Formula & Space group & System & Functional & Remark & Specific surface energy [J/m^2] \\
\hline
NbSiAs(100) surface & P4/nmm & 10.4 Å slab & PBEsol & - & 2.1 \\
ordered GaAs0.25Sb0.75(010) surface & Cm & 4.3 Å slab & r²SCAN & - & 0.5 \\
Sc2TiSiO7(010) surface & Cm & 13.1 Å slab & MACE-MPA-0 (machine-learned potential) & - & 1.3 \\
WC-type VN(11-20) surface & - & 9.5 Å slab & WC & doubtful: it includes the strain energy of another functional's geometry & 3.8 \\